Calculated properties

With r²SCAN, we obtain for Ac₂Fe₂Ge₂N [C2/m] a volume of 20.7 Å3/atom.
With r²SCAN+rVV10, we obtain for ZnGaAlTe₄ [I4̄] a B/G of 1.64, a longitudinal acoustic velocity of 3.58 km/s, a shear-wave speed cs of 2.07 km/s, a Debye sound velocity vD of 2.30 km/s, a TD of 220 K and a lower limit of lattice thermal conductivity of 0.44 W/(m K).
Calculations on NaAgMnBr₄ [Imma] with r²SCAN+U+rVV10 yield an electron density-of-states effective mass of 0.34 mₑ, a NC (300 K) of 4.9e+18 cm^-3, a spacing of the two lowest conduction bands in the spin channel of the CBM of 0.65 eV, an effective hole mass of 3.1 mₑ, a valence band DOS mass of 7.2 mₑ and an effective density of states in the valence band at room temperature of 4.9e+20 cm^-3.
With HSE, we obtain for Cs₂NpB₂O₇ [C2/c] a calculated band gap of 3.77 eV.
Calculations on Au2Sn [I4/mmm] with r²SCAN yield a bulk modulus K of 96 GPa.
With HSE, we obtain for LaRhF₆ [R3̄] a calculated Eg^dir of 4.54 eV, a calculated band gap in the presence of spin-orbit coupling of 4.37 eV and a calculated minimum direct band gap with spin-orbit coupling of 4.45 eV.
With r²SCAN, we obtain for CaIr₂GaSi [P4/nmm] an Ir 5d orbital occupancy per atom of 8.3, a band center ε_5d − EF of occupied Ir states of -3.14 eV, a Ga 4s orbital occupancy per atom of 1.2, a band center ε_4s − EF of occupied Ga states of -7.08 eV, a Ga 4p orbital occupancy per atom of 2.2 and a band center ε_4p − EF of occupied Ga states of -3.95 eV.
With r²SCAN+U, we obtain for rutile-type manganese(II) fluoride a conduction-band effective mass of 0.53 mₑ.